Computed values

When a Si dangling bond (backed by two Si and one Ge, a model of the Pb1 centre) with added O near the interface of SiO2/Si0.75Ge0.25(001) strained to Si (1.0 Å into the Si0.75Ge0.25 from interface 1) is calculated with r²SCAN (remark: one site in one model; shallow levels aren't counted; a lower structure may be missing; the passivant also bonds to other atoms; its rebonding leaves an atom further out short of a bond; its depth differs with its charge), the energetically favoured charge state with EF at the top of the Si0.75Ge0.25 valence band is 0.00 e and the most stable defect charge when the Fermi energy is at the bottom of the Si0.75Ge0.25 conduction band is -1 e. We ran HISS on Te on Si's site near the interface of pseudomorphic Si0.75Ge0.25 on Si(001) (2.1 Å into the Si0.75Ge0.25 from interface 1, at a site bonded to 4 Si) (remark: one site in one model; shallow levels aren't counted; includes a wider rearrangement of the stack) and found that its energetically favoured charge state with EF at the top of the Si0.75Ge0.25 valence band is 2 e and its most stable defect charge when the Fermi energy is at the bottom of the Si0.75Ge0.25 conduction band is 0.00 e.